First-principles data

formula; symmetry; method; mean electron effective mass [electron masses]
SnGeSeS; Pmn21; r²SCAN, over all directions; 0.23
ZnInON; Pca21; HSE06 with spin-orbit coupling where it matters; 0.15